{"compound": "the product complex of the gas-phase ligand exchange PtF6 + AlH(CH3)2 → PtHF5 + Al(CH3)2F", "system": "triplet", "method": "PW6B95-D3(BJ)//ωB97X-D3(BJ)", "remark": "not checked against measurements; strong spin-orbit coupling is left out", "298 K enthalpy referenced to the isolated reactants [kJ/mol]": -619.0}
{"compound": "reactant complex of the gas-phase oxidative addition Ru(C2H5)Cp(CO) + SiH2Cl2 → Ru(SiH2Cl)(C2H5)CpCl(CO)", "system": "multiplicity = 1", "method": "PW6B95-D3(BJ)//ωB97X-D3(BJ)", "remark": "not checked against measurements", "298 K enthalpy referenced to the isolated reactants [kJ/mol]": -107.4}